First-principles data

## spinel MgNi₂O₄, spin-unpolarized
PBEsol results
cell parameter a: 8.181 Å
theoretical density: 4.990 g cm⁻³
average distance from each atom to its closest neighbor: 1.942 Å